Compound & Space group & Theory & Heat of formation [eV/atom] \\
\hline
monoclinic Ge$_2$Ni$_3$PdSi$_2$ & Pm, #6 & GGA-PBEsol & -0.5 \\